Simulation summary

With PBEsol, we obtain for the (100) surface of Hf2Ta3 (C2/m) (20.7 Å film) (remark: doubtful: it includes the strain energy of another functional's geometry) a γ_surf of 2.07 J m⁻².
Calculations on Zr3TiCo4Sb4 (P-43m, no. 215) with PET-OMat-S (machine-learned potential) yield a B0 of 133 GPa.
Calculations on a free-standing 2D crystal of CdTiBr3Cl3 with PBE yield a CBM depth below vacuum of 5.63 eV.
Calculations on the TaNbC2 (11-20) surface (P-6m2, no. 187) (t_film = 5.5 Å) with RPBE yield an E_vac − EF of 3.76 eV.
Calculations on the (001) surface of Ga2Al2SiO8 (C2/m) (7.5 Å film) with PBE yield an average nearest-neighbor distance ⟨dNN⟩ of 1.814 angstrom, a z_max − z_min of the slab's atomic positions of 6.853 angstrom and a closest atom–atom distance of 1.758 angstrom.
With PBEsol+D3, we obtain for the (10-10) surface of wurtzite MgTe (P63mc) (4.0 Å film) (remark: doubtful: it includes the strain energy of another functional's geometry) a γ_surf of 0.40 J m⁻².
With rSCAN, we obtain for a free-standing 2D crystal of WMoS4 a CBM depth below vacuum of 5.97 eV.
Calculations on the HfZrSe4 (010) surface (P21/m, no. 11) (t_film = 5.9 Å) with PBE yield a γ_surf of 0.81 J m⁻².
With PBEsol, we obtain for a neutral Al monovacancy in IrCoAl4 (P4/mmm, no. 123) (24 atoms per supercell) a density of electronic states g(E) within roughly 0.4 eV on either side of the Fermi level of 0.386 states/eV per atom.
With revPBE+D3(BJ), we obtain for a S-for-Sb substitution in Al3SbAs2 (Imm2, no. 44) (sublattice concentration 1/5) a calculated largest gap near EF of 1.322 eV and a calculated energy of the lowest unoccupied state relative to the highest occupied state of 0.000 eV.
In the lab, Th3Si2 (P4/mbm) shows a formation enthalpy of -279.6 kJ/mol (298 K). Calculations on Th3Si2 (P4/mbm, no. 127) with SevenNet-0 (machine-learned potential) yield an enthalpy of formation of -0.65 eV/atom.
With LDA, we obtain for the InGaP2 (11-20) surface (R-3m, no. 166) (t_film = 3.7 Å) an E_vac − EF of 4.85 eV.
With r2SCAN, we obtain for Pt2GeSi (Pmc21, no. 26) a density of electronic states g(E) within roughly 0.4 eV on either side of the Fermi level of 0.240 states/eV per atom.
Calculations on a Ge-for-As substitution in Rb3As (P63/mmc, no. 194) (sublattice concentration 1/6) with r2SCAN (remark: doubtful) yield a density of electronic states g(E) within roughly 0.4 eV on either side of the Fermi level of 0.285 states/eV per atom.
Calculations on a (111)-oriented slab of Co (about 14 Å thick, with nickel in place of the outermost cobalt) with PBE yield an average nearest-neighbor distance ⟨dNN⟩ of 2.472 angstrom, a thickness t measured between outermost atomic centres of 12.11 angstrom and a nearest-neighbour separation between a substitutional atom and the host film of 2.464 angstrom.
With r2SCAN, we obtain for a neutral P monovacancy (site 5 of 6) in InGa3B2P6 (P3m1, no. 156) (36 atoms per supercell) (remark: doubtful: the moment doesn't fit the electron count, so bands are partly filled on this k-mesh) a total magnetic moment per cell of 1.249 μ_B and a maximum atom-resolved spin moment of 0.073 μ_B.
With PBEsol+D3(BJ), we obtain for the SnGeO4 (100) surface (Pmn21, no. 31) (t_film = 9.3 Å) a CBM depth below vacuum of 6.33 eV.
Calculations on the SnSi3 (001) surface (Cmcm, no. 63) (d_slab = 4.0 Å, hydrogen termination) with HSE06@PBE yield a calculated VBM–CBM gap of 2.74 eV.
Calculations on a neutral Fe monovacancy in Fe2Ni (I4/mmm, no. 139) (27 atoms per supercell) with PBE yield a density of electronic states g(E) within roughly 0.4 eV on either side of the Fermi level of 0.912 states/eV per atom, a near-EF spin polarization of -36.25 %, a total magnetic moment per cell of 49.44 μ_B and a maximum atom-resolved spin moment of 2.758 μ_B.
With PET-OMat-S (machine-learned potential), we obtain for Mo3Co3Sn2Si2 (Pm, no. 6) a Debye characteristic temperature from elastic data of 353.1 K.
When Bi (phase not stated) is measured, the mean surface energy is 0.55 J/m² (523 K, approximate value). With PBEsol+D3(BJ), we obtain for the rhombohedral Bi (11-20) surface (t_film = 4.6 Å) (remark: doubtful: it includes the strain energy of another functional's geometry) a γ_surf of 0.56 J m⁻².
With PBEsol, we obtain for TaWGe2Si2 (C2/m) a density of electronic states g(E) within roughly 0.2 eV on either side of the Fermi level of 0.267 states/eV per atom.
With PBE, we obtain for Ge2BiSbTe2Se3 (Cm, no. 8) a density of 5.926 g/cc, an average nearest-neighbor distance ⟨dNN⟩ of 2.687 angstrom, a cell length a of 13.49 angstrom, a unit cell dimension b of 5.946 angstrom, a c lattice constant of 9.454 angstrom and a β (conventional cell) of 134.3 deg.
Calculations on a neutral Al monovacancy (site 4 of 6) in Al3PAs2 (Cm, no. 8) (36 atoms per supercell) with HSE06 (remark: doubtful: the moment doesn't fit the electron count, so bands are partly filled on this k-mesh) yield a calculated largest gap near EF of 1.192 eV, a calculated energy of the lowest unoccupied state relative to the highest occupied state of 0.000 eV, a total magnetic moment per cell of 2 μ_B and a maximum atom-resolved spin moment of 0.288 μ_B.
Calculations on Sn4As3 (R-3m, no. 166) with PBE yield an enthalpy of formation of -0.07 eV/atom.
Calculations on a F-for-O substitution in CdO (P42/mnm, no. 136) (sublattice concentration 1/16) with PBE yield a cell length a of 6.258 angstrom, a c lattice constant of 3.685 angstrom, a ⟨dNN⟩ (dopant site, 4-fold coordination) of 2.427 angstrom and a relative change in mean atomic volume of 1.258 %.
With LDA, we obtain for a free-standing 2D crystal of CrSBr (Pmmn, no. 59) (1L) a maximum atom-resolved spin moment of 3.202 μ_B.
Calculations on CsCl-type FeTi with PBE yield a density of electronic states g(E) within roughly 0.4 eV on either side of the Fermi level of 0.365 states/eV per atom.
Calculations on KRb3Na4Te4 (P-43m, no. 215) with PBE+D3(BJ) yield a me* of 0.26 m₀.
With PBEsol, we obtain for beta-InGaO3 a Ga–neighbour distance averaged over the 4 closest atoms of 1.862 angstrom.
Calculations on GeSi5 (P2/m, no. 10) with LDA yield a calculated largest gap near EF of 0.421 eV and a calculated energy of the lowest unoccupied state relative to the highest occupied state of 0.421 eV.
Calculations on the PtPdGeSi (010) surface (Pmc21, no. 26) (t_film = 18.3 Å) with PW91 yield an E_vac − EF of 4.15 eV.